{"formula": "IrCo3Ni2", "sg": "P-3m1, #164", "case": "(10-10) surface plane, 4.4 Å thin film", "xc": "DFT (PBEsol)", "average nearest-neighbor distance [Å]": 2.362, "extent of the slab's atomic coordinates along the surface normal [Å]": 3.276, "minimum interatomic distance [Å]": 2.315}
{"formula": "ZrC", "sg": "R3m", "case": "(11-20) surface, 9.9 Å film", "xc": "DFT (PBE)", "average nearest-neighbor distance [Å]": 2.199, "extent of the slab's atomic coordinates along the surface normal [Å]": 8.382, "minimum interatomic distance [Å]": 2.096}
{"formula": "titanium monosulphide (TiS)", "sg": "P-6m2, #187", "case": "(11-20) surface plane, 11.2 Å thin film", "xc": "DFT (LDA)", "average nearest-neighbor distance [Å]": 2.405, "extent of the slab's atomic coordinates along the surface normal [Å]": 9.866, "minimum interatomic distance [Å]": 2.365}
{"formula": "Pt2SSe3", "sg": "Pm", "case": "sheet, 1 layer", "xc": "rev-vdW-DF2", "average nearest-neighbor distance [Å]": 2.465, "out-of-plane distance between the outermost atoms [Å]": 2.737, "lattice parameter a [Å]": 3.669, "lattice parameter b [Å]": 6.355}
{"formula": "beta-indium(II) selenide", "sg": "P6_3/mmc, #194", "case": "free-standing 2D crystal, 2 monolayers", "xc": "PBE+D3(BJ)", "average nearest-neighbor distance [Å]": 2.662, "out-of-plane distance between the outermost atoms [Å]": 13.77, "mean interlayer d-spacing [Å]": 8.388}
{"formula": "arsenious oxide (As2O3)", "sg": "P2_1/c, #14", "case": "free-standing 2D crystal, 1-layer slab", "xc": "PBE+D3(BJ)", "average nearest-neighbor distance [Å]": 1.814, "out-of-plane distance between the outermost atoms [Å]": 2.191, "lattice parameter a [Å]": 4.617, "lattice parameter b [Å]": 16.39}
{"formula": "hcp cobalt metal", "case": "(0001) surface plane, 6.0 Å thin film", "xc": "DFT (PBE)", "average nearest-neighbor distance [Å]": 2.448, "extent of the slab's atomic coordinates along the surface normal [Å]": 3.961, "minimum interatomic distance [Å]": 2.448}
{"formula": "anatase hafnium(IV) oxide", "case": "(0 0 1) surface plane, 5.2 Å thin film", "xc": "DFT (PBEsol)", "average nearest-neighbor distance [Å]": 2.042, "extent of the slab's atomic coordinates along the surface normal [Å]": 3.621, "minimum interatomic distance [Å]": 2.032}
{"formula": "HfZrC2", "sg": "R-3m, #166", "case": "(10-10) surface plane, 4.7 Å thin film", "xc": "DFT (PBEsol)", "average nearest-neighbor distance [Å]": 2.149, "extent of the slab's atomic coordinates along the surface normal [Å]": 3.507, "minimum interatomic distance [Å]": 2.127}
{"formula": "MoSeTe", "sg": "Pmn2_1, #31", "case": "free-standing 2D crystal, 2 monolayers", "xc": "r2SCAN+D3(BJ)", "average nearest-neighbor distance [Å]": 2.603, "out-of-plane distance between the outermost atoms [Å]": 10.93, "mean interlayer d-spacing [Å]": 7.026}
{"formula": "WMoS2Se2", "sg": "Pm, #6", "case": "free-standing 2D crystal, 2 monolayers", "xc": "r2SCAN+D3(BJ)", "average nearest-neighbor distance [Å]": 2.445, "out-of-plane distance between the outermost atoms [Å]": 9.613, "mean interlayer d-spacing [Å]": 6.391}
{"formula": "TiRu2Al", "sg": "P4/mmm, #123", "case": "(1 1 0) surface plane, 6.4 Å thin film", "xc": "DFT (PBEsol)", "average nearest-neighbor distance [Å]": 2.550, "extent of the slab's atomic coordinates along the surface normal [Å]": 4.361, "minimum interatomic distance [Å]": 2.517}
{"formula": "marcasite FeTe2", "sg": "Pnnm", "case": "(010) surface, 15.6 Å film", "xc": "DFT (PBE)", "remark": "doubtful", "average nearest-neighbor distance [Å]": 2.519, "extent of the slab's atomic coordinates along the surface normal [Å]": 14.46, "minimum interatomic distance [Å]": 2.427}
{"formula": "ZrSnSe4", "sg": "P2/m, #10", "case": "free-standing 2D crystal, 2 monolayers", "xc": "PBE+D3(BJ)", "average nearest-neighbor distance [Å]": 2.690, "out-of-plane distance between the outermost atoms [Å]": 9.299, "mean interlayer d-spacing [Å]": 6.089}
{"formula": "carborundum (SiC)", "sg": "P6_3/mmc, #194", "case": "(10-10) surface plane, 9.9 Å thin film", "xc": "DFT (PBE)", "average nearest-neighbor distance [Å]": 2.005, "extent of the slab's atomic coordinates along the surface normal [Å]": 8.926, "minimum interatomic distance [Å]": 1.970}
{"formula": "CoCu2", "sg": "I4/mmm, #139", "case": "(1 1 0) surface plane, 3.5 Å thin film", "xc": "DFT (PBEsol)", "average nearest-neighbor distance [Å]": 2.359, "extent of the slab's atomic coordinates along the surface normal [Å]": 1.756, "minimum interatomic distance [Å]": 2.213}
{"formula": "cadmium germanium nitride (CdGeN2)", "sg": "P3m1, #156", "case": "(11-20) surface plane, 8.2 Å thin film", "xc": "DFT (PBEsol)", "average nearest-neighbor distance [Å]": 1.912, "extent of the slab's atomic coordinates along the surface normal [Å]": 7.292, "minimum interatomic distance [Å]": 1.742}
{"formula": "CdZnS2", "sg": "R3m, #160", "case": "(11-20) surface plane, 7.9 Å thin film", "xc": "DFT (PBEsol)", "average nearest-neighbor distance [Å]": 2.347, "extent of the slab's atomic coordinates along the surface normal [Å]": 6.693, "minimum interatomic distance [Å]": 2.243}
{"formula": "SnCu", "case": "(10-10) film, about 7 Å thick, with Al for the outermost Sn", "xc": "DFT (PBEsol)", "average nearest-neighbor distance [Å]": 2.476, "out-of-plane distance between the outermost atoms [Å]": 4.459, "minimum distance d_min from a substitution site to any atom in the rest of the slab [Å]": 2.443}
{"formula": "chalcopyrite copper indium selenide", "case": "(1 1 0) surface plane, 6.1 Å thin film", "xc": "DFT (r2SCAN)", "average nearest-neighbor distance [Å]": 2.413, "extent of the slab's atomic coordinates along the surface normal [Å]": 4.536, "minimum interatomic distance [Å]": 2.336}
{"formula": "zinc-blende beryllium telluride", "case": "(1 1 0) surface plane, 9.9 Å thin film", "xc": "DFT (PBEsol)", "average nearest-neighbor distance [Å]": 2.391, "extent of the slab's atomic coordinates along the surface normal [Å]": 8.259, "minimum interatomic distance [Å]": 2.362}
{"formula": "lead monoselenide (PbSe)", "sg": "Cmcm, #63", "case": "free-standing 2D crystal, 1-layer slab", "xc": "rev-vdW-DF2", "average nearest-neighbor distance [Å]": 2.827, "out-of-plane distance between the outermost atoms [Å]": 2.867, "lattice parameter a [Å]": 4.376}
{"formula": "PtAu", "sg": "P4/mmm", "case": "(110) surface, 6.0 Å film", "xc": "DFT (PBE)", "average nearest-neighbor distance [Å]": 2.814, "extent of the slab's atomic coordinates along the surface normal [Å]": 4.201, "minimum interatomic distance [Å]": 2.758}
{"formula": "2H-zinc monosulfide", "case": "(11-20) surface plane, 5.8 Å thin film", "xc": "DFT (PBE)", "average nearest-neighbor distance [Å]": 2.292, "extent of the slab's atomic coordinates along the surface normal [Å]": 4.061, "minimum interatomic distance [Å]": 2.262}
{"formula": "In2PSb", "sg": "R3m, #160", "case": "(11-20) surface plane, 8.9 Å thin film", "xc": "DFT (PBE)", "average nearest-neighbor distance [Å]": 2.640, "extent of the slab's atomic coordinates along the surface normal [Å]": 7.783, "minimum interatomic distance [Å]": 2.555}
{"formula": "NbSiAs", "sg": "P4/nmm, #129", "case": "(1 0 0) surface plane, 8.7 Å thin film", "xc": "DFT (PBEsol)", "average nearest-neighbor distance [Å]": 2.562, "extent of the slab's atomic coordinates along the surface normal [Å]": 6.968, "minimum interatomic distance [Å]": 2.436}
{"formula": "In3AsSb2", "sg": "P-3m1, #164", "case": "(10-10) surface plane, 14.2 Å thin film", "xc": "DFT (PBEsol)", "average nearest-neighbor distance [Å]": 2.851, "extent of the slab's atomic coordinates along the surface normal [Å]": 13.42, "minimum interatomic distance [Å]": 2.692}
{"formula": "WMo2Si6", "sg": "C222, #21", "case": "(0 0 1) surface plane, 13.2 Å thin film", "xc": "DFT (PBE)", "average nearest-neighbor distance [Å]": 2.524, "extent of the slab's atomic coordinates along the surface normal [Å]": 11.13, "minimum interatomic distance [Å]": 2.445}
{"formula": "TiHfCN", "sg": "P4/mmm, #123", "case": "(1 1 0) surface plane, 6.8 Å thin film", "xc": "DFT (PBE)", "average nearest-neighbor distance [Å]": 2.164, "extent of the slab's atomic coordinates along the surface normal [Å]": 4.589, "minimum interatomic distance [Å]": 2.040}
{"formula": "WMoGe2Si2", "sg": "C2/m, #12", "case": "(1 0 0) surface plane, 12.1 Å thin film", "xc": "DFT (PBE)", "average nearest-neighbor distance [Å]": 2.617, "extent of the slab's atomic coordinates along the surface normal [Å]": 10.99, "minimum interatomic distance [Å]": 2.532}
{"formula": "ZnSiS3", "sg": "Cc, #9", "case": "(0 1 0) surface plane, 22.2 Å thin film", "xc": "DFT (PBEsol)", "average nearest-neighbor distance [Å]": 2.128, "extent of the slab's atomic coordinates along the surface normal [Å]": 20.81, "minimum interatomic distance [Å]": 2.025}
{"formula": "Al2NP", "sg": "P3m1", "case": "(11-20) surface, 6.9 Å film", "xc": "DFT (r2SCAN)", "average nearest-neighbor distance [Å]": 1.955, "extent of the slab's atomic coordinates along the surface normal [Å]": 6.307, "minimum interatomic distance [Å]": 1.800}